Calculated properties

1. clean (110) surface of molybdenum, reaction Hf(NMe2)4 → Hf(NMe2)3* + NMe2* (Hf(NMe2)4 = tetrakis(dimethylamido)hafnium) at a full inhibitor layer of ethanol (bound by EtOH → C2H5O* + ½ H2; 5.9 per nm²), less one molecule per cell,, 1.54 nm² supercell: r2SCAN+rVV10 (remark: the inhibitors move aside, over an unknown barrier; the reference layer relaxed to a lower form) transition-state Bader charge of the reacting Mo atom 0.17 e, transition-state Bader charge of the reacting Hf atom 2.31 e, transition-state Bader charge of the reacting N atom -1.17 e